Crystal, System, Theory, Result
Ge(SiH3)(OH)F–SiH3 in aqueous solution, before any attack on the bond shown by the dash, ωB97M-V/SMD//B3LYP-D4, Wiberg bond order between the central Ge and the leaving Si 0.94; intrinsic atomic orbital partial charge on the central germanium atom 0.91 e; IAO charge q(Si) of the leaving atom 0.44 e; HOMO level -9.652 eV; energy of the lowest unoccupied molecular orbital (which may be diffuse) 0.800 eV
"intermediate in the aqueous oxidation of the Ge-Si bond of Ge(OH)-Si at a corner of a ten-atom cage cut from silicon and capped with H, as on a (111) face, with Si elsewhere (a cluster model of SiGe) by peracetic acid", "3 further explicit waters, etchant at 1 mol/L, multistep oxidation; at this point: with the bond whole", ωB97M-V/SMD//B3LYP-D4, Wiberg bond order between the central Ge and the leaving Si 0.88; intrinsic atomic orbital partial charge on the central germanium atom 0.21 e; IAO charge q(Si) of the leaving atom 0.58 e
third transition state in the aqueous oxidation of the Ge-Si bond of GeH2(OH)-SiH3 (a cluster model of SiGe) by H2O2 with HCl, "3 further explicit waters, etchant at 1 mol/L, its parts already together, multistep oxidation; at this point: Ge-O forms, O-O breaks and H transfer", ωB97M-V/SMD//B3LYP-D4, Wiberg bond order between the central Ge and the leaving Si 0.21; intrinsic atomic orbital partial charge on the central germanium atom 0.29 e; IAO charge q(Si) of the leaving atom 0.92 e; Ge-O Wiberg bond order (forming bond) 0.17
"first transition state (TS1) in the aqueous reaction of H2O with Ge(SiH3)(OH)2-SiH3 (SiGe model cluster, Ge-Si bond cleavage)", "4 further explicit waters, in pure water, associative path; at this point: Ge-O forms and 2 H transfers", ωB97M-V/SMD//B3LYP-D4, Wiberg bond order between the central Ge and the leaving Si 0.94; intrinsic atomic orbital partial charge on the central germanium atom 0.85 e; IAO charge q(Si) of the leaving atom 0.40 e; Ge-O Wiberg bond order (forming bond) 0.41
intermediate in the aqueous oxidation of the Ge-Si bond of GeH2(OH)-SiH3 (a cluster model of SiGe) by H2O2 with NH3, "3 further explicit waters, etchant at 1 mol/L, its parts already together, multistep oxidation; at this point: with the bond whole", ωB97M-V/SMD//B3LYP-D4, Wiberg bond order between the central Ge and the leaving Si 0.92; intrinsic atomic orbital partial charge on the central germanium atom 0.57 e; IAO charge q(Si) of the leaving atom 0.56 e